Crystal & Space group & System & Functional & Remark & Result \\
\hline
PtPdNi2SiGe3 & Pm & - & r²SCAN & - & formation energy -0.40 eV atom⁻¹ \\
ZnMnSiO$_{5}$ & No. 2 & Re at the Mn position (site 1 of 2), site fraction 1/4 & vdW-DF2 & not the ground state & total spin magnetic moment of the cell 12 μB; maximum local spin moment 3.353 μB \\
BaCaMgTe$_{3}$ & No. 63 & - & r2SCAN+D3(BJ) & - & calculated maximum bandgap in the neighbourhood of the Fermi energy 1.865 eV; calculated HOMO-LUMO gap 1.865 eV \\
VCo$_{2}$NiSi$_{5}$ & No. 44 & - & SevenNet-0 (machine-learned potential) & - & atomic volume 13.1 Å3/atom \\
Ta$_{2}$W$_{2}$C$_{3}$Si & No. 12 & - & PBEsol & - & minimum distance between any two atoms 2.115 Å \\
YLuF$_{6}$ & No. 225 & - & PBEsol & - & K$_{0}$ 81 GPa \\
orthorhombic Cu$_{2}$GeSe$_{3}$ & - & Co at the Cu position, 25% Co doping & PBEsol & - & electronic density of states near the Fermi level (within about 0.4 eV) 0.368 states/eV per atom; electron spin polarization in an energy window around E$_{F}$ -34.26 %; total spin magnetic moment of the cell 1.857 μB; maximum local spin moment 1.495 μB \\
PbPoMnO$_{6}$ & No. 149 & neutral O vacancy defect, periodic cell with 27 atoms & TM & - & calculated maximum bandgap in the neighbourhood of the Fermi energy 0.561 eV; calculated HOMO-LUMO gap 0.561 eV \\
LaYSc8Ni10 & I4/mmm & - & MACE-MPA-0 (machine-learned potential) & - & atomic volume 16.9 Å3/atom \\
Sc$_{2}$Zn$_{2}$Al & No. 127 & - & SG4 & doubtful & electronic density of states near the Fermi level (within about 0.2 eV) 0.647 states/eV per atom \\
ScZrPtPd & No. 216 & - & PET-OMAD-S (machine-learned potential) & - & formation energy -0.93 eV atom⁻¹ \\
NaLiMn$_{2}$Cl$_{6}$ & No. 146 & - & SevenNet-0 (machine-learned potential) & - & atomic volume 22.6 Å3/atom \\
B4 MgS & - & (11$\bar{2}$0) surface plane, film thickness 18.1 Å & LDA & doubtful: it includes the strain energy of another functional's geometry & surface energy γ 0.74 J/m2 \\
Ta$_{6}$V$_{2}$Pd & No. 71 & - & r²SCAN & - & calculated E$_{gap}$ 0.00 eV \\
Ca$_{6}$Pt$_{5}$Ag & No. 65 & (010) surface plane, film thickness 22.0 Å & PET-OMat-S (machine-learned potential) & - & surface energy γ 0.70 J/m2 \\
AlBN$_{2}$ & No. 115 & neutral B vacancy defect, periodic cell with 32 atoms & r²SCAN & doubtful: the cell, or its vacuum, may be too small for this result & total spin magnetic moment of the cell 0.999 μB; maximum local spin moment 0.355 μB \\
γ-CuTi-type TiAg & - & Bi at the Ti position, site fraction 1/16 & r2SCAN+SOC & - & electronic density of states near the Fermi level (within about 0.4 eV) 0.573 states/eV per atom \\
Fe$_{4}$Co & No. 164 & (10$\bar{1}$0) surface plane, film thickness 4.2 Å & r²SCAN & - & electronic density of states near the Fermi level (within about 0.2 eV) 0.636 states/eV per atom; electron spin polarization in an energy window around E$_{F}$ -53.87 %; maximum local spin moment 3.147 μB \\
Ag$_{6}$SnSb & No. 123 & Mg at the Sn position, site fraction 1/4 & PBEsol & doubtful & ΔE$_{sub}$ -0.40 eV \\
Al$_{2}$BiSbO$_{8}$ & No. 65 & neutral Al vacancy defect, periodic cell with 24 atoms & r²SCAN & - & total spin magnetic moment of the cell 3 μB; maximum local spin moment 0.589 μB \\
YAu$_{6}$Al & No. 12 & neutral Au-on-Y antisite defect, periodic cell with 32 atoms & HSE12 & - & electronic density of states near the Fermi level (within about 0.4 eV) 0.254 states/eV per atom \\
NpS$_{2}$ & No. 129 & P at the S position (8-fold site), site fraction 1/16 & HSE06 & - & total spin magnetic moment of the cell 30.99 μB; maximum local spin moment 3.520 μB \\
Fe$_{3}$Al$_{4}$ & No. 12 & neutral Fe vacancy defect (next to 8 Al and 4 Fe), periodic cell with 42 atoms & PBEsol & - & electronic density of states near the Fermi level (within about 0.4 eV) 0.611 states/eV per atom; electron spin polarization in an energy window around E$_{F}$ -30.71 %; total spin magnetic moment of the cell 26.6 μB; maximum local spin moment 1.846 μB \\
Fe2NiAs & I4/mmm & - & HSE06 & - & electronic density of states near the Fermi level (within about 0.2 eV) 0.223 states/eV per atom; electron spin polarization in an energy window around E$_{F}$ -2.98 %; maximum local spin moment 3.097 μB \\